Computed values

r²SCAN predicts that NbMoIr2Co4 [Amm2] has a volume of 12.9 Å³ per atom. GGA-PBEsol predicts that VO2 [Pa-3] has a density of states within about 0.4 eV of the Fermi level of 0.654 states/eV per atom, a spin polarisation near the Fermi level of 96.50 % and a largest spin moment on one atom of 0.891 μB. SCAN+rVV10 gives Ca3Hf2S7 [I4/mmm] a mean electron effective mass of 0.27 electron masses. GGA-PBEsol gives Sn6Te5Se [C2/m] a bulk modulus of 48 GPa. GGA-PBEsol gives Co3Ag2Cu2 [Cm] a lattice constant a of 10.55 Å, a lattice constant b of 2.637 Å, a lattice constant c of 6.533 Å, a density of 9.811 g/cm³, a mean distance to the nearest neighbour of 2.467 Å and a β of the conventional cell of 104.6 °. r²SCAN gives Hf8Ru3Ni [P4/mmm] a calculated band gap of 0.00 eV. GW (G0W0 from r2SCAN) predicts that In2Al2BP5 [Cm] (biaxially strained by -2.4% in the (010) plane) has a calculated smallest direct gap of 1.507 eV. PBEsol+DMFT gives CoRhNiAg [Cmm2] a largest lasting moment of a d shell in the paramagnet of 1.572 μB, a largest instantaneous moment of a d shell of 1.860 μB and a mass enhancement of the quasiparticles of 4.702.